Calculated properties

1. hydroxylated hexagonal La2O3(0001), with 10.0 OH per nm², C atom (in C3H7AlO; bonded to H, O and 2 C) of the adsorbed product of the step O-H* + O-AlMe(OiPr)* → (O)2Al(OiPr)* + CH4 (earlier: AlMe2(OiPr) monomer binds at O-H and loses Me as CH4), coverage 0.83 per nm²: r²SCAN on r²SCAN+rVV10 geometries (remark: one of several forms of this termination; the surface is metastable, as it has a lower form; the product may have lower forms) Bader charge of C (ground state) 0.62 e
2. the reaction SiClF2* → SiClF* + F* on Si-terminated ZrSi2(021) (axes c < a < b): harmonic transition-state theory on RPBE//rev-vdW-DF2 log10 of the forward rate constant in s⁻¹ (200 °C) -0.5, log10 of the forward rate constant in s⁻¹ (300 °C) 1.7, log10 of the forward rate constant in s⁻¹ (400 °C) 3.3, log10 of the backward rate constant in s⁻¹ (300 °C, per site at unit coverages) 0.9